Simulation summary

Nb-Pt-Au compound NbPtAu (Cmcm, No. 63), (001) surface plane, film thickness 9.2 Å / PBEsol / work function: 4.9 eV